Computed values

Q: What does HSE06-D3(BJ)//r2SCAN+rVV10 give for the reaction O-H* + MoO2Cl2 → O-MoO2Cl* + HCl at a full inhibitor layer of pyrrole (bound by pyrrole + OH* → C4H4N* + H2O; 2.7 per nm²) on amorphous Al₂O₃ film surface with an areal OH density of 7.2/nm² (1.11 nm² surface unit cell) (remark: not checked against measurements; one patch of a glass that a learned potential made; the slab has a lower form)?
A: The transition-state level, with the zero of energy at the separated reactants is 0.10 eV, the activation barrier from the adsorbed state is 1.15 eV, the reaction energy before product desorption, relative to the separated reactants is -0.35 eV and the overall reaction energy, separated reactants to separated products is -0.04 eV.

Q: What does rev-vdW-DF2 give for atomic I adsorbed on Ru(0001) precovered with 7.9 Cl per nm² (1.02 nm² cell)?
A: The nearest surface Ru distance from adsorbate I is 2.61 Å.